PBEsol predicts that Hf2TiSiO8 (I-4m2) (+1.2% strain applied along the [110] axis) has an E(ε) − E(0) of 0.756 meV/atom and a σ_uniaxial (tensile > 0) of 1.798 GPa.